With r²SCAN+D3(BJ), we obtain for ZrCl4 (P2/c) a shortest distance from Zr to its first shell of neighbours of 2.322 Å and a longest distance from Zr to its first shell of neighbours of 2.672 Å. With PBE+D3(BJ), we obtain for ZrVSe2Te2 (Pm) a shortest distance from Zr to its first shell of neighbours of 2.628 Å and a longest distance from Zr to its first shell of neighbours of 2.887 Å. Calculations on ordered Hf0.5Zr0.5O2 (No. 11) with PBE yield a shortest distance from Zr to its first shell of neighbours of 2.076 Å and a longest distance from Zr to its first shell of neighbours of 2.081 Å. Calculations on BaO6SrZr2 (No. 38) (+3.6% equibiaxial strain in (001)) with PBEsol (remark: doubtful: the cell may not be fully relaxed) yield a shortest distance from Zr to its first shell of neighbours of 2.080 Å. With PBE+D3(BJ), we obtain for S4SnZr (No. 10) a shortest distance from Zr to its first shell of neighbours of 2.552 Å and a longest distance from Zr to its first shell of neighbours of 2.606 Å. With PBE, we obtain for C3Hf2N3Zr4 (No. 12) a shortest distance from Zr to its first shell of neighbours of 2.297 Å and a longest distance from Zr to its first shell of neighbours of 2.360 Å. With PBEsol, we obtain for HfSi4TiZr2 (No. 6) a shortest distance from Zr to its first shell of neighbours of 2.684 Å and a longest distance from Zr to its first shell of neighbours of 2.923 Å. Calculations on BaS4Sc2Zr (No. 12) with PBE yield a shortest distance from Zr to its first shell of neighbours of 2.664 Å and a longest distance from Zr to its first shell of neighbours of 2.726 Å. Calculations on calcium zirconium oxide (No. 8) with r2SCAN yield a shortest distance from Zr to its first shell of neighbours of 1.950 Å and a longest distance from Zr to its first shell of neighbours of 2.309 Å.